Simulation summary

[r2SCAN meta-GGA] Al17O21N3 [P1, no. 1]: cell volume per atom = 9.2 A^3/atom